Computed values

Compound, Theory, Density [g/cm³], Energy above competing phases [meV/atom], experimental value
monoclinic NaSbS2, r²SCAN, 3.55, -59, "NaSbS2 (β, NaCl type, high-temperature modification, Fm-3m): density 3.6 g/cm³ (X-ray density)"